## VWGe4 (C2/m)
DFT (LDA) results
DOS within ~0.2 eV of EF: 0.390 states/eV per atom

## Zr3SiAs (Cmcm)
DFT-r2SCAN results
DOS within ~0.2 eV of EF: 0.636 states/eV per atom

## W3SeS (Cmcm)
BEEF-vdW results
remark: doubtful
DOS within ~0.2 eV of EF: 0.748 states/eV per atom

## Sc2MnAuC (P4/mmm)
DFT-r2SCAN results
remark: not the ground state
DOS within ~0.2 eV of EF: 0.390 states/eV per atom
near-EF spin polarization: 21.63 %

## Ta2Nb5 (I4/mmm), +1% (001) biaxial strain
DFT-r2SCAN results
DOS within ~0.2 eV of EF: 1.395 states/eV per atom
strain energy Es: 2.674 meV/atom
average in-plane normal stress (+ tensile, − compressive): 2.518 GPa

## Y2GaAl4Si (Amm2), +1.5% biaxial strain parallel to (001), zero out-of-plane strain
DFT-r2SCAN results
DOS within ~0.2 eV of EF: 0.231 states/eV per atom
average in-plane normal stress (+ tensile, − compressive): 2.389 GPa

## Ta3NbRu3Co (Amm2), +3% [100]/[001] shear strain
AM05 results
remark: doubtful: the average over energy may be far from the value at the Fermi level itself, and can even change the other way
DOS within ~0.2 eV of EF: 0.887 states/eV per atom

## CsCl-type cadmium monoxide
DFT-r2SCAN results
DOS within ~0.2 eV of EF: 0.286 states/eV per atom
Fermi velocity averaged over the Fermi surface: 1.462 10⁵ m/s

## CaYLi2In2 (P-3m1)
HSE12s results
DOS within ~0.2 eV of EF: 0.507 states/eV per atom

## CsCl-type cobalt monosilicide
N12 results
DOS within ~0.2 eV of EF: 0.935 states/eV per atom
Fermi velocity averaged over the Fermi surface: 2.549 10⁵ m/s
near-EF spin polarization: -52.45 %
highest spin magnetic moment among all atomic sites: 0.460 μB

## NbMn4Co (F-43m)
DFT-HSE06 results
remark: doubtful: the cell isn't fully relaxed
DOS within ~0.2 eV of EF: 0.566 states/eV per atom
near-EF spin polarization: -8.60 %
highest spin magnetic moment among all atomic sites: 4.001 μB

## RbMgInTe2 (Cmme), constrained to the RbMgAuTe2 lattice
MS2 results
DOS within ~0.2 eV of EF: 0.395 states/eV per atom

## Mn2Zr2CSn2 (I4/mmm), constrained to the Mn2Zr2CGe2 lattice
HSEsol results
remark: doubtful: the run may have ended in a false, metastable or unconverged electronic or spin state
DOS within ~0.2 eV of EF: 0.384 states/eV per atom
near-EF spin polarization: 0.95 %
highest spin magnetic moment among all atomic sites: 1.850 μB

## HfTiN2 (Pmmn), on the lattice of HfZrN2
DFT-PBEsol results
DOS within ~0.2 eV of EF: 0.399 states/eV per atom

## Sr4Sn3Si (Pmm2), uniaxial ε_[001] = +3%, ε⊥ = 0
TM results
DOS within ~0.2 eV of EF: 0.472 states/eV per atom

## alpha-WB (I41/amd), +4.5% uniaxial strain along [100]
AM05 results
DOS within ~0.2 eV of EF: 0.309 states/eV per atom
strain energy Es: 24.96 meV/atom
uniaxial stress σ (positive in tension): 17.05 GPa

## In4NPAs2 (P3m1), at 4 GPa
r2SCAN+D3(BJ) results
DOS within ~0.2 eV of EF: 0.076 states/eV per atom

## V5IrSi2 (P-4m2)
DFT-HSE06 results
DOS within ~0.2 eV of EF: 0.478 states/eV per atom

## In4AlN4Sb (R3m), +2% biaxial strain in the (0001) plane
r2SCAN+D4 results
DOS within ~0.2 eV of EF: 0.139 states/eV per atom

## Ag3SF2 (Immm)
vdW-DF-cx results
DOS within ~0.2 eV of EF: 0.331 states/eV per atom

## Ag7Al (Fmmm), +1.5% [010]/[100] shear strain
optB88-vdW results
DOS within ~0.2 eV of EF: 0.280 states/eV per atom

## ScPtCuAl (F-43m)
DFT-r2SCAN results
DOS within ~0.2 eV of EF: 0.441 states/eV per atom
Fermi velocity averaged over the Fermi surface: 5.913 10⁵ m/s

## Sc5IrIn4 (P4/mmm)
WC results
DOS within ~0.2 eV of EF: 0.859 states/eV per atom

## HfPd5 (Cmmm)
HSEsol results
DOS within ~0.2 eV of EF: 0.214 states/eV per atom